Si: the Si(001) surface with 1 N, 2 O and 2 H added, structure bc906b
functional: PBEsol
energy difference ΔE with respect to the starting configuration: -3.49 eV